Fr2AuOH in P21/m
functional: r²SCAN+rVV10
gold 5d occupation number per atom: 9.9
occupied Au 5d band center relative to the valence band maximum: -1.65 eV
oxygen 2p occupation number per atom: 5.2
occupied O 2p band center relative to the valence band maximum: -1.80 eV
hydrogen 1s occupation number per atom: 0.3
occupied H 1s band center relative to the valence band maximum: -4.52 eV

C22H10F6 in P2_1/c
functional: r²SCAN+rVV10
carbon 2p occupation number per atom: 2.6
occupied C 2p band center relative to the valence band maximum: -5.35 eV
hydrogen 1s occupation number per atom: 0.7
occupied H 1s band center relative to the valence band maximum: -6.15 eV
fluorine 2p occupation number per atom: 5.0
occupied F 2p band center relative to the valence band maximum: -7.11 eV

ZnSeO3 in Pnma
functional: r²SCAN
C11: 169 GPa
C12: 63.8 GPa
C13: 66.9 GPa
C22: 141 GPa
C23: 66.8 GPa
C33: 147 GPa

KNbSiO5 in C2/c
functional: r²SCAN + spin-orbit coupling
r2SCAN-calculated gap including spin-orbit effects: 3.27 eV

YSbAt6 in C2
functional: r²SCAN+rVV10
⟨q_Bader⟩(Y): 1.89 e
⟨q_Bader⟩(Sb): 0.83 e
⟨q_Bader⟩(At): -0.45 e

CuZrSnS4 in Imma
functional: r²SCAN
unscreened Drude plasma frequency ħω_p: 2.41 eV
smallest principal value of unscreened ħω_p: 1.84 eV
lowest plasmon frequency: 0.83 eV
spectral width of the transmission window above the plasmon: 0.03 eV
solar absorptance of an opaque sample: 67 %
visible light transmittance of a 10 nm film: 49 %

BaAgZn2 in R-3m
functional: r²SCAN
Ag–Zn nearest-neighbor distance: 2.65 Å
Ba–Zn nearest-neighbor distance: 3.34 Å

Ti3Pd2Al3 in Immm
functional: r²SCAN
⟨V_Bader⟩(Ti): 12.1 Å^3
⟨V_Bader⟩(Pd): 20.5 Å^3
⟨V_Bader⟩(Al): 15.7 Å^3